Calculated properties

Compound, Symmetry, Method, Result
K4Si2AsP3, Cm, DFT-r2SCAN, average distance from P to its 2 nearest neighbors 2.268 angstrom; average distance from As to its 2 nearest neighbors 2.383 angstrom
Cs2As2P, Fmmm, DFT-HSE06, average distance from P to its 2 nearest neighbors 2.266 angstrom